We ran ωB97M-V//r2SCAN+rVV10 on the reaction Hthd → thd* + H* (by O-H scission, opening one of the surface's Si-O bonds; Hthd = 2,2,6,6-tetramethyl-3,5-heptanedione (enol)) on amorphous SiO$_{2}$ film surface with an areal OH density of 4.1/nm² (1.45 nm² supercell) (remark: not checked against measurements; one patch of a glass that a learned potential made; the slab has a lower form) and found that its reaction energy from the separated reactants to the adsorbed products, with the surface annealed is -0.75 eV.
We ran transition-state theory on ωB97M(2)//PBE0-D3(BJ) with Lindemann falloff on the gas-phase reaction SiH3Cl → SiHCl + H2 (remark: the same calculation in ωB97M-V missed its lab check on main-group rates) and found that its log10(k/s⁻¹) at 300 °C and 100 Pa N$_{2}$ is -12.1.
We ran HSE06 on Cl interstitial in amorphous In-Ga-Zn-O (In:Ga:Zn = 5:1:6) (at a site where it relaxes in charge state -1 to a chloride ion with Cl–Zn bond lengths of 2.33, 2.47 and 2.65 Å, Fermi level at the CBM, relative to ½Cl$_{2}$) (remark: a learned potential made the glass; not checked against measurements; one site in one model) and found that its formation energy at charge -1 is -0.25 eV.
When the Bi–H complex ($\mathrm{Bi_{Si}}$–$\mathrm{H_{i}}$) in c-silicon (charge 0, atom: Bi with 4 Si at 2.64 to 2.90 Å, part of the defect) is calculated with PBEsol ΔSCF on r2SCAN geometries (remark: such values missed their lab check, which had only other elements; one k-point can split like atoms by about 0.3 eV; the frozen core may make Bi's shifts too large), the Bi 4f XPS chemical shift vs. Bi on the Si site (q = +1) is -0.72 eV.